r2SCAN+rVV10 gives Br9 Cs1 Hf2 (#13) a ΔEf of -1.70 eV per atom.
r²SCAN predicts that Ir1 Zr1 (#63) has a ΔEf of -0.94 eV per atom.
r²SCAN gives ScTi2Pt9 (P4/mmm) a ΔEf of -1.01 eV per atom.
r²SCAN predicts that Fe3 Ge4 (#12) has a ΔEf of 0.05 eV per atom.
r²SCAN gives Hf5 P8 Sc3 (#166) a ΔEf of -1.53 eV per atom.
r2SCAN+U predicts that Mn2 O5 Sr2 (#123) has a ΔEf of -2.54 eV per atom.
r2SCAN+rVV10 predicts that Cr1 Sn1 Te4 Tl1 (#6) has a ΔEf of -0.30 eV per atom.
r²SCAN gives As2 Ca1 La1 Ni2 (#164) a ΔEf of -1.05 eV per atom.
r2SCAN+rVV10 predicts that C4H14Br2N2 (#14) has a ΔEf of -0.35 eV per atom.
r²SCAN predicts that Al2 Co1 Cu3 Hf2 (#156) has a ΔEf of -0.37 eV per atom.
r2SCAN+rVV10 gives C10H10N5O6V (#2) a ΔEf of -0.52 eV per atom.
r²SCAN gives In4 Pt1 Rh1 Sc2 (#38) a ΔEf of -0.69 eV per atom.
r2SCAN+U+rVV10 gives Cl12 Cs5 V2 (#2) a ΔEf of -1.83 eV per atom.
When MgSeO4 (phase not stated) is measured, the formation enthalpy is -968.51 kJ/mol (298 K). r²SCAN predicts that magnesium selenate (MgSeO4) (#64) has a ΔEf of -1.51 eV per atom.
r²SCAN predicts that Bi3 Pd12 Zr1 (#123) has a ΔEf of -0.37 eV per atom.
r²SCAN gives Gd3 N11 Si6 (#100) a ΔEf of -1.51 eV per atom.